With rev-vdW-DF2, we obtain for the band of the rock of CH2 bonded to C and N (mixed with the rock of CH3 bonded to C; the 2nd highest in wavenumber of 3 such; one mode per cell) at the reacting site after the step O-H* + Hf(NEt2)4 → O-Hf(NEt2)3* + HNEt2 on Q³ α-cristobalite SiO₂(101) surface (4.9 SiOH nm⁻²) (1.6 nm² cell) (remark: such values missed their lab check in r2SCAN+rVV10; the product may have lower forms) a ν̃_harm of 1115 cm-1.